First-principles data

## CdZn5O6 (P3m1), on the lattice of MgZn5O6
GGA-PBEsol results
bulk elastic modulus: 168 GPa

## HfZr3O8 (Pmm2), -1% biaxial strain in the (100) plane
GGA-PBEsol results
computed direct gap E<sub>g</sub>,dir: 4.121 eV

## iron silicide Fe<sub>3</sub>Si (Pm-3m, #221), in the Fe<sub>3</sub>Ge lattice
GGA-PBEsol results
frequency of the lowest Γ-point optical mode (negative values denote imaginary frequencies): 196.4 cm⁻¹

## Chevrel-phase Mo<sub>6</sub>AgS<sub>8</sub>, +0.75% uniaxial deformation along [1-100]
GGA-PBE results
strain energy E<sub>s</sub>: 0.209 meV/atom
applied uniaxial stress (σ > 0 for tension): 0.504 GPa

## Sn<sub>2</sub>CdSeTe<sub>2</sub> (P3m1, #156)
GGA-PBE results
elastic modulus C<sub>44</sub>: 20.71 GPa
Poisson's ratio from the Hill-averaged bulk and shear moduli: 0.370
longitudinal sound speed in the polycrystalline material: 3.157 km/s
shear sound speed (polycrystalline): 1.434 km/s
Debye temperature (elastic): 154.8 K

## AuInSeTe (R3m, #160)
TPSS results
computed VBM–CBM gap: 0.00 eV

## HfTi3Si4 (Pmc21)
r2SCAN+rVV10 results
remark: doubtful: it includes the strain energy of another functional's geometry
heat of formation: -0.82 eV per atom

## MnGeN2 (P3m1), -1% biaxial strain in the (0001) plane
SevenNet-0 (machine-learned potential) results
remark: not the ground state
average volume per atom: 12.0 Å³ per atom